Computed values

EtCp + O → cyclo[C(CH$_{2}$CH$_{2}$)CHCHCHCH] + OH (all species adsorbed on Mo(110)) was studied in harmonic transition-state theory on rev-vdW-DF2 (remark: this method missed its lab check on barriers), where its lg(k$_{f}$/s⁻¹) at 200 °C, site-normalised, unit coverages equals -0.6, its lg(k$_{f}$/s⁻¹) at 300 °C, site-normalised, unit coverages equals 1.6, its lg(k$_{f}$/s⁻¹) at 400 °C, site-normalised, unit coverages equals 3.2 and its log10(k$_{rev}$/s⁻¹) at 300 °C, per site at unit coverages equals 7.1. Within harmonic transition-state theory on r2SCAN+rVV10//rev-vdW-DF2, the MoSi$_{2}$(10$\bar{1}$1) surface reaction CH$_{3}$C(CH$_{3}$)N* → CH$_{3}$C(CH$_{2}$)N* + H* (hexagonal crystal structure, Si-terminated slab) (remark: the same calculation in rev-vdW-DF2 missed its lab check on barriers) is found to have a log10(k$_{f}$/s⁻¹) at 200 °C of -0.5, a log10(k$_{f}$/s⁻¹) at 300 °C of 1.7, a log10(k$_{f}$/s⁻¹) at 400 °C of 3.3 and a log10(k$_{rev}$/s⁻¹) at 300 °C, per site at unit coverages of 2.6. Within harmonic transition-state theory on r2SCAN+rVV10//rev-vdW-DF2, the dissociation step *Co(CO)$_{3}$(NO) → *Co(CO)$_{2}$(NO) + *CO on the (0001) facet of Co (remark: the same calculation in rev-vdW-DF2 missed its lab check on barriers; a ligand is bound by another atom than usual; its magnetic state may differ from rev-vdW-DF2's; it probably has a faster way to split; no saddle, as the path falls straight to the products) is found to have a log10(k$_{f}$/s⁻¹) at 200 °C of 12.8, a log10(k$_{f}$/s⁻¹) at 300 °C of 12.7 and a log10(k$_{f}$/s⁻¹) at 400 °C of 12.6. Within harmonic transition-state theory on optB88-vdW//rev-vdW-DF2, the reaction SiF* + H* → HF* + Si* on Ru(0001) (remark: the same calculation in rev-vdW-DF2 missed its lab check on barriers) is found to have a lg(k$_{f}$/s⁻¹) at 200 °C, site-normalised, unit coverages of -11.8, a lg(k$_{f}$/s⁻¹) at 300 °C, site-normalised, unit coverages of -7.3, a lg(k$_{f}$/s⁻¹) at 400 °C, site-normalised, unit coverages of -4.2 and a log10(k$_{rev}$/s⁻¹) at 300 °C, per site at unit coverages of 9.5. *AlHI → *AlI + *H on the Al/Ni-terminated NiAl(110) facet was studied in harmonic transition-state theory on RPBE//rev-vdW-DF2, where its log10(k$_{f}$/s⁻¹) at 200 °C equals 12.6, its log10(k$_{f}$/s⁻¹) at 300 °C equals 12.7, its log10(k$_{f}$/s⁻¹) at 400 °C equals 12.8 and its log10(k$_{rev}$/s⁻¹) at 300 °C, per site at unit coverages equals 11.3. Within harmonic transition-state theory on r2SCAN+rVV10//rev-vdW-DF2, δ-Ni$_{2}$Si(100) (axes b < a < c), Ni-terminated: cyclo[CH(SiH$_{2}$)CHCHCHCH]* → cyclo[CH(SiH)CHCHCHCH]* + H* (remark: the same calculation in rev-vdW-DF2 missed its lab check on barriers) is found to have a log10(k$_{f}$/s⁻¹) at 200 °C of 11.4, a log10(k$_{f}$/s⁻¹) at 300 °C of 11.8, a log10(k$_{f}$/s⁻¹) at 400 °C of 12.1 and a log10(k$_{rev}$/s⁻¹) at 300 °C, per site at unit coverages of 11.7. CH$_{3}$CHCH$_{2}$_ads → CH$_{3}$CHCH_ads + H_ads on aluminum-terminated RuAl(100) was studied in harmonic transition-state theory on rev-vdW-DF2 (remark: this method missed its lab check on barriers), where its log10(k$_{f}$/s⁻¹) at 200 °C equals 1.8, its log10(k$_{f}$/s⁻¹) at 300 °C equals 3.7, its log10(k$_{f}$/s⁻¹) at 400 °C equals 5.1, its log10(k$_{rev}$/s⁻¹) at 300 °C, per site at unit coverages equals 5.9 and its log10 of the reactive uptake coefficient per gas-surface collision at T = 300 °C equals -6.1. Within harmonic transition-state theory on r2SCAN+rVV10//rev-vdW-DF2, the reaction CH2C(CH)CH2* → CH2CCH2* + CH* on Al/Rh-terminated RhAl(110) (remark: the same calculation in rev-vdW-DF2 missed its lab check on barriers; the saddle has no imaginary mode on a rigid slab) is found to have a log10(k$_{f}$/s⁻¹) at 200 °C of 5.4, a log10(k$_{f}$/s⁻¹) at 300 °C of 6.8, a log10(k$_{f}$/s⁻¹) at 400 °C of 7.9 and a log10(k$_{rev}$/s⁻¹) at 300 °C, per site at unit coverages of 9.2. Within harmonic transition-state theory on rev-vdW-DF2, the reaction Rh(hfac)(CO)2* + O* → Rh(hfac)(CO)* + CO2* on Rh(211) (hfac: hexafluoroacetylacetonate) (remark: this method missed its lab check on barriers; the saddle is only one stage's, and another may be higher; DFT didn't follow the whole path) is found to have a lg(k$_{f}$/s⁻¹) at 200 °C, site-normalised, unit coverages of -2.7, a lg(k$_{f}$/s⁻¹) at 300 °C, site-normalised, unit coverages of -0.1, a lg(k$_{f}$/s⁻¹) at 400 °C, site-normalised, unit coverages of 1.8 and a log10(k$_{rev}$/s⁻¹) at 300 °C, per site at unit coverages of 2.1. Within harmonic transition-state theory on RPBE//rev-vdW-DF2, the reaction Ir(C2H4)2(acac)* + O* → Ir(CH3C(O)CC(CH3)O)(C2H4)2* + OH* on Ir(111) (acac: acetylacetonate) (remark: the barrier may be too low, as DFT didn't follow the whole path) is found to have a lg(k$_{f}$/s⁻¹) at 200 °C, site-normalised, unit coverages of -1.3, a lg(k$_{f}$/s⁻¹) at 300 °C, site-normalised, unit coverages of 1.3, a lg(k$_{f}$/s⁻¹) at 400 °C, site-normalised, unit coverages of 3.2 and a log10(k$_{rev}$/s⁻¹) at 300 °C, per site at unit coverages of -2.2. CH$_{3}$C(CH)NCHC* dissociation to CH$_{3}$C(CH)N* + CHC* on CoSi$_{2}$(111)-Si was studied in harmonic transition-state theory on r2SCAN+rVV10//rev-vdW-DF2 (remark: the same calculation in rev-vdW-DF2 missed its lab check on barriers), where its log10(k$_{f}$/s⁻¹) at 200 °C equals -0.8, its log10(k$_{f}$/s⁻¹) at 300 °C equals 1.9, its log10(k$_{f}$/s⁻¹) at 400 °C equals 3.8 and its log10(k$_{rev}$/s⁻¹) at 300 °C, per site at unit coverages equals 1.6. the reaction Mo((CH3)3CN)2(N(CH3)2)2(NH2)* + H* → Mo((CH3)3CN)2(N(CH3)2)(NH2)* + HN(CH3)2* on Mo/N-terminated β-Mo2N(001) was studied in harmonic transition-state theory on optB88-vdW//rev-vdW-DF2 (remark: the same calculation in rev-vdW-DF2 missed its lab check on barriers), where its lg(k$_{f}$/s⁻¹) at 200 °C, site-normalised, unit coverages equals 0.3, its lg(k$_{f}$/s⁻¹) at 300 °C, site-normalised, unit coverages equals 2.6, its lg(k$_{f}$/s⁻¹) at 400 °C, site-normalised, unit coverages equals 4.3 and its log10(k$_{rev}$/s⁻¹) at 300 °C, per site at unit coverages equals -13.1. the reaction Ir(cod)* → Ir* + cod* on Al/Ir-terminated IrAl(110) (cod: 1,5-cyclooctadiene) was studied in harmonic transition-state theory on r2SCAN+rVV10//rev-vdW-DF2 (remark: the same calculation in rev-vdW-DF2 missed its lab check on barriers; a much lower path may exist; DFT didn't follow the whole path), where its log10(k$_{f}$/s⁻¹) at 200 °C equals -14.2, its log10(k$_{f}$/s⁻¹) at 300 °C equals -9.5, its log10(k$_{f}$/s⁻¹) at 400 °C equals -6.2 and its log10(k$_{rev}$/s⁻¹) at 300 °C, per site at unit coverages equals 2.3. Within harmonic transition-state theory on r2SCAN+rVV10//rev-vdW-DF2, the reaction CH3CH(CH2)CH3* → CH3C(CH2)CH3* + H* on Al-terminated γ-TiAl(110) (remark: the same calculation in rev-vdW-DF2 missed its lab check on barriers; the slab's lower magnetic state isn't used) is found to have a log10(k$_{f}$/s⁻¹) at 200 °C of 4.6, a log10(k$_{f}$/s⁻¹) at 300 °C of 6.0, a log10(k$_{f}$/s⁻¹) at 400 °C of 7.0 and a log10(k$_{rev}$/s⁻¹) at 300 °C, per site at unit coverages of 2.5. dissociation of adsorbed O$_{2}$ into 2 adsorbed O atoms on Ni(111) was studied in harmonic transition-state theory on r2SCAN+rVV10//rev-vdW-DF2 (remark: the same calculation in rev-vdW-DF2 missed its lab check on barriers; it probably has a faster way to split), where its log10(k$_{f}$/s⁻¹) at 200 °C equals 12.7, its log10(k$_{f}$/s⁻¹) at 300 °C equals 12.7, its log10(k$_{f}$/s⁻¹) at 400 °C equals 12.7, its log10(k$_{rev}$/s⁻¹) at 300 °C, per site at unit coverages equals -16.8 and its log10 of the reactive uptake coefficient per gas-surface collision at T = 300 °C equals 0.0. the reaction of adsorbed TaBr$_{5}$ with adsorbed Si to form adsorbed TaBr$_{4}$ and adsorbed SiBr on the Si-terminated (10$\bar{1}$2) facet of TaSi$_{2}$ was studied in harmonic transition-state theory on rev-vdW-DF2 (remark: this method missed its lab check on barriers; the barrier may be far too high, as the path may not begin at the reactant's lowest pose), where its lg(k$_{f}$/s⁻¹) at 200 °C, site-normalised, unit coverages equals 0.9, its lg(k$_{f}$/s⁻¹) at 300 °C, site-normalised, unit coverages equals 3.0, its lg(k$_{f}$/s⁻¹) at 400 °C, site-normalised, unit coverages equals 4.5 and its log10(k$_{rev}$/s⁻¹) at 300 °C, per site at unit coverages equals -3.8.